Computed values

O3RaTi [Amm2, #38] / r2SCANh / E_f -3.31 eV atom⁻¹